crystal; method; remark; electron barrier [eV]; hole barrier [eV]
NbGa₃ (101) (I4/mmm)/lanthanum oxyorthosilicate (101̄) (P2₁/c) Schottky contact; r2SCAN+rVV10 with HSE06 band edges; this method failed a lab check: a barrier's change between two metals on one substrate; 2.53; 3.72